Computed values

monoclinic ZnTi$_8$Sb$_2$(110) surface [C2/m, monoclinic], 7.8 Å film; r²SCAN; N(E) within ~0.2 eV of E$_F$ 1.243 states/eV per atom
tetragonal W$_5$V$_4$ [I4/mmm, tetragonal]; vdW-DF; N(E) within ~0.2 eV of E$_F$ 0.713 states/eV per atom
NiC4N2H8O4 [C2/m], sheet, 2 layers; PBEsol+DMFT; largest persistent d-electron local moment in the paramagnet 1.854 μ_B; largest unscreened (instantaneous) d-shell local moment 1.895 μ_B
RuIr2Si2 [P-3m1]; OFR2; N(E) within ~0.2 eV of E$_F$ 0.541 states/eV per atom
TiTaWRu [P4mm], (110) surface, 4.4 Å film; PET-MAD-S 1.6 (machine-learned potential); γ$_{surf}$ 2.87 J m⁻²
rhombohedral Sc$_3$S$_2$ [R$\bar{3}$c, rhombohedral]; r²SCAN+D3(BJ); enthalpy of formation -1.71 eV/atom
orthorhombic CuAg$_4$(100) surface [Cmcm, orthorhombic], 5.9 Å film; GGA-PBEsol; N(E) within ~0.2 eV of E$_F$ 0.314 states/eV per atom
monoclinic Ga$_3$In$_2$P$_4$As(010) surface [Cm, monoclinic], 6.0 Å film; HSE; calculated E$_{gap}$ 1.06 eV